Calculated properties

adsorbate-free Mo(110), band of the symmetric Mo-C stretch of CH bonded to two C and two Mo (mixed with the Mo-C stretch of CH bonded to two C and Mo; skeletal bend at CH bonded to two C and two Mo; one mode per cell) at the reacting site before the step C5H5* → C5H4* + H* (earlier: Cp is adsorbed alone), 1.1 nm² surface cell; DFT (PBEsol) (remark: such values missed their lab check in r2SCAN+rVV10); ω<sub>harm</sub> 371 1/cm
monoclinic zirconium(IV) oxide, copper dopant on a zirconium site, N↑ − N↓ equivalent to 1 μB at q = 0 and 0 μB at q = -1; HSE06 hybrid DFT (remark: the spin is unsure; a lower electronic state was found; from an extrapolated curve; such barriers missed their lab check, and real ones can be far lower); ΔE<sub>b</sub> for electron capture, q = 0 (classical, from potential energy curves along the configuration coordinate) 1.71 eV; E<sub>b</sub> (Marcus), electron capture, q = 0 1.48 eV
a free-standing (010) film of 6 cation layers cut from polar orthorhombic (Pca21) HfO2, polar axis c, with 2 NH3 taken up on each face per 26 Å² cell; HSE06 on r2SCAN+rVV10 geometries (remark: not checked against measurements; the bare film is only metastable); ΔE<sub>ads</sub> per NH<sub>3</sub> vs. the bare slab (exothermic if negative) -1.082 eV
tungstia in P2<sub>1</sub>/c, hydrogen interstitial; HSE06 hybrid DFT (remark: a lower state may be missing; a less sure level; the host's gap is unsure); trap depth E<sub>c</sub> − E<sub>t</sub> (+1/0) 0.21 eV
copper dialuminide in I4/mcm, freestanding 3.11 nm thick membrane with (110) surface orientation, made, atomic layers: 29, termination: Al on both faces, as-cut spacing to next Al layer: 1.35 Å, adsorbate: ordered F on top face, coverage: 4.9 atoms/nm², temperature: 300 K, transport direction: [001], projection: atomic spheres; r2SCAN meta-GGA; fraction of the ballistic conductance carried by surface states (more than 75% of their weight within 5 Å of the surface) 0.0 %
thermal ALD of TiSi on Si-terminated TiSi(210) (axes b < c < a) from Ti(CH3)2Cp2, then Si3H8, doses: 10 Pa for 2 s then 100 Pa for 10 s, with 5 s purges; a mean-field microkinetic model on optB88-vdW//rev-vdW-DF2 (worse than guessing on published processes) (remark: this model missed its lab check; growth from the precursor alone may be false; the model has no sink for the precursor's carbon, so any that stays limits growth; no growth of TiSi, with solid SiC favoured; that may be false, as this functional puts deposition too far uphill); net number of Si atoms deposited per unit area per cycle at 100 °C 0.00 atoms/nm²; net number of Ti atoms deposited per unit area per cycle at 100 °C 0.00 atoms/nm²; net number of Si atoms deposited per unit area per cycle at 200 °C 0.00 atoms/nm²; net number of Ti atoms deposited per unit area per cycle at 200 °C 0.00 atoms/nm²
transition state of the gas-phase ligand metathesis of Ti(CH<sub>3</sub>)Cl<sub>3</sub> with SiH(CH<sub>3</sub>)<sub>3</sub> yielding TiH(CH<sub>3</sub>)Cl<sub>2</sub> and SiCl(CH<sub>3</sub>)<sub>3</sub>, reaction path with spin multiplicity 1; ωB97X-D3(BJ); absolute value of the imaginary frequency 157 1/cm; r(Ti–Si) for the extra bond linking the two reactants 3.06 Å; Mayer bond order (MBO) of the additional Ti–Si bond linking the reactants 0.22; Hirshfeld charge of the first reactant fragment -0.11 e
gas-phase ion-pair formation e⁻ + Zr(NH2)(NMe2) → Zr(NH2)⁻ + NMe2⁺ (rearranged) + e⁻; CCSD(T)//ωB97X-D3(BJ) (remark: not checked against measurements; a ground state's spin is unsure); thermochemical threshold at 0 K 9.08 eV
reaction Si3H8* → SiH3SiH2SiH2* + H* on Si-terminated MnP-type RhSi(011) (axes b < a < c) precovered with 4.4 CH2CHCH2 per nm², supercell area of 1.58 nm²; RPBE//rev-vdW-DF2 (remark: a bond is so stretched that an adsorbate may be little more than its pieces; the layer rearranges into a higher form than its reference, and a lower one may exist); reverse activation barrier from the separately adsorbed products 2.62 eV
θ-TaN(0001) with a full layer of NH in the next N sites and adsorbed Cl<sub>2</sub>, molecularly adsorbed at 1.12 per nm²; r2SCAN+rVV10 (remark: an idealized termination; at best metastable, as a reacted form is lower in r2SCAN+rVV10); net QTAIM charge of the adsorbate -0.41 e; adsorption-induced work function change 2.14 eV
ZrSi2 in Cmcm, Au migration by the vacancy mechanism, on Si's site, paired with a vacancy of Si, axes c < a < b; r2SCAN meta-GGA (remark: not checked against measurements; activation energies built on it missed their lab check); migration energy along [100] 1.41 eV; upper bound on the migration barrier within the (010) plane 1.43 eV; upper bound on the 3D migration barrier 2.37 eV; highest saddle-point energy for solute jumps, relative to the most stable solute–vacancy pair 1.36 eV
gas-phase dissociation IrCp(NCMe)⁺ (rearranged) → IrCp⁺ + MeCN, NCMe: acetonitrile; ωB97M-V//ωB97X-D3(BJ) (remark: not checked against measurements); dissociation energy (T = 0 K) 2.53 eV